Simulation summary

According to DFT (r2SCAN), Fr₄AmO₅ (C2) has an electron density-of-states effective mass of 11 m_0, a NC (300 K) of 9.6e+20 cm^-3, an energy separation to the next conduction band of the same spin of 0.00 eV, an effective mass of holes of 20 m_0, an effective hole mass for density of states calculations of 13 m_0 and an effective DOS Nv (T = 300 K) of 1.2e+21 cm^-3.
According to DFT (r2SCAN), PdCu6Ge (P-6m2) has a volume of 12.3 A^3/atom.
According to DFT (r2SCAN), EuCr₂As₂ (I4/mmm) has an ε″ (interband, 0.5 eV) of 41, an ε″ (interband, 0.75 eV) of 26, an ε″ (interband, 1 eV) of 18, an ε″ (interband, 1.25 eV) of 12, an ε″ (interband, 1.5 eV) of 11 and an ε″ (interband, 2 eV) of 9.2.
According to DFT (r2SCAN), Zr₂Au (I4/mmm) has a C_abs/V of a small sphere in water (400–700 nm) of 13 μm²/μm³ and a C_abs/V of a small sphere in water (700–1350 nm) of 4.4 μm²/μm³.
According to r2SCAN+rVV10 shifted to the HSE06 gap, C₁₃H₈AuN₃S₂ (C2) has a refractive index along the a axis at 589 nm of 1.85, a refractive index n for 589 nm light polarised normal to (001) of 2.18 and a refractive index at 589 nm for light polarized along b of 2.21.
According to DFT (r2SCAN), ZrCuAuAl (P63mc) has a C11 of 224 GPa, a C12 of 107 GPa, a C13 of 99.9 GPa, a C33 of 235 GPa and a C44 of 66.0 GPa.
At the hybrid DFT (HSE06) level, Li₄CoO₄ (P1̄) shows a calculated band gap Eg of 3.02 eV.
At the DFT (r2SCAN) level, Sr₂Fe₂Si₂C (C2/m) shows a shear modulus G of 42.9 GPa, a Young's modulus E of 101 GPa, a negative ratio of transverse to axial strain of 0.18, a density of 4.48 g/cm3, a bulk modulus of 51.5 GPa and an AU of 0.77.